Simulation summary

crystal & system & theory & remark & min. Hf-O bond distance [Å] & length of the longest hafnium–oxygen bond [Å] \\
\hline
hydroxylated m-HfO$_{2}$(001) slab with 7.6 bridge-bonded OH per nm² of surface & surface Hf atom (bonded to 8 O; 4.2 Å below the adsorbate-free surface's top heavy atom) beside reacted F2 (split into 2 × F (on Hf)), adsorbate coverage of 0.95 per nm² & r2SCAN+rVV10 & other products may be lower & 2.04 & 2.49 \\